Calculated properties

Q: What does transition-state theory on HSE06-D3(BJ)//r2SCAN+rVV10 give for MoOCl4 adsorbed on non-crystalline HfO₂ with an areal fluorine density of 6.7 atoms nm⁻² (1.19 nm² cell) (remark: not checked against measurements; one patch of a glass that a learned potential made; the slab has a lower form)?
A: The Arrhenius activation energy for molecular desorption (250 °C) is 1.67 eV, the decadic logarithm of the molecular desorption rate constant in s⁻¹ at 150 °C is -2.3, the decadic logarithm of the molecular desorption rate constant in s⁻¹ at 250 °C is 1.6, the decadic logarithm of the molecular desorption rate constant in s⁻¹ at 350 °C is 4.1 and the decadic logarithm of the molecular desorption rate constant in s⁻¹ at 450 °C is 6.0.